DFT results

At the SevenNet-l3i5 (machine-learned potential) level, Ta4Mo3 (R-3m) (remark: without LO-TO splitting) shows a highest phonon wavenumber at q = 0 (without LO–TO splitting) of 198 cm^-1.

At the MACE-MPA-0 (machine-learned potential) level, MgTaPt2 (P4/mmm) (remark: without LO-TO splitting) shows a highest phonon wavenumber at q = 0 (without LO–TO splitting) of 244 cm^-1.

At the PET-OMat-S (machine-learned potential) level, Na2CdSTe (P3m1) (remark: without LO-TO splitting) shows a highest phonon wavenumber at q = 0 (without LO–TO splitting) of 237 cm^-1.

According to LDA, Ca2HgI4 (R-3m) (remark: without LO-TO splitting) has a highest phonon wavenumber at q = 0 (without LO–TO splitting) of 243 cm^-1.

At the PBEsol level, Co4PtNi (P6/mmm) (remark: without LO-TO splitting) shows a highest phonon wavenumber at q = 0 (without LO–TO splitting) of 295 cm^-1.

At the PBEsol level, Ag2GeSTe2 (Cmc21) (remark: without LO-TO splitting) shows a highest phonon wavenumber at q = 0 (without LO–TO splitting) of 306 cm^-1.

At the PBEsol level, Mn3Fe5 (R-3m) (remark: not the ground state; doubtful; without LO-TO splitting) shows a highest phonon wavenumber at q = 0 (without LO–TO splitting) of 289 cm^-1.

At the PBEsol level, TlCuF3 (I4/mcm) (remark: without LO-TO splitting) shows a highest phonon wavenumber at q = 0 (without LO–TO splitting) of 459 cm^-1.